First-principles data

With DFT-r2SCAN, we obtain for Be2Si3CN4 (P-4m2, tetragonal) a mean electron mass of 0.58 electron masses.
With r²SCAN+rVV10, without spin-orbit coupling, over all directions, we obtain for Dy3CdO2B2H8Br3F2 (P3, trigonal) a mean electron mass of 0.65 electron masses.
Calculations on Ga5IrSi3O15 (P21/m) (carriers: electrons) with HSE06 with spin-orbit coupling where it matters, over all directions yield a mean electron mass of 0.40 electron masses.
Calculations on CsRb2KTe2O6 (P-3, trigonal) with r²SCAN+rVV10 yield a mean electron mass of 1.41 electron masses.
With DFT-r2SCAN, we obtain for AlLi2BS4 (I-4, tetragonal) a mean electron mass of 0.45 electron masses.
With HSE06 with spin-orbit coupling where it matters, over all directions, we obtain for NdAgO2 (R-3m) (remark: without spin-orbit coupling) a mean electron mass of 0.62 electron masses.
Calculations on GaScMgO4 (P2/m, monoclinic) with HSE06 with spin-orbit coupling where it matters, over all directions yield a mean electron mass of 0.41 electron masses.
With r²SCAN+rVV10, we obtain for wurtzite beryllium selenide (P63mc, hexagonal) a mean electron mass of 0.39 electron masses.
Calculations on ZnAs2O4 (P42/mbc) with DFT-r2SCAN yield a mean electron mass of 1.07 electron masses.
Calculations on AlGaO3 (Pna21, orthorhombic) with r²SCAN+rVV10 yield a mean electron mass of 0.34 electron masses.
Calculations on Mg7O7HF (P-3m1, trigonal) with r²SCAN+rVV10, without spin-orbit coupling, over all directions yield a mean electron mass of 0.71 electron masses.
With HSE06 with spin-orbit coupling where it matters, over all directions, we obtain for Ga6CdMg16PbAg8S32 (P-42m, tetragonal) (carriers: electrons) a mean electron mass of 1.82 electron masses.
With DFT-r2SCAN, we obtain for SnGe2O6 (P42/mnm, tetragonal) a mean electron mass of 0.25 electron masses.
With r²SCAN+rVV10, we obtain for rutile zinc difluoride (P42/mnm, tetragonal) a mean electron mass of 0.45 electron masses.
Calculations on Lu3YO6 (Ia-3) (carriers: electrons) with HSE06 with spin-orbit coupling where it matters, over all directions yield a mean electron mass of 0.46 electron masses.
With r²SCAN, without spin-orbit coupling, over all directions, we obtain for neodymium aluminate (Imma, orthorhombic) a mean electron mass of 0.56 electron masses.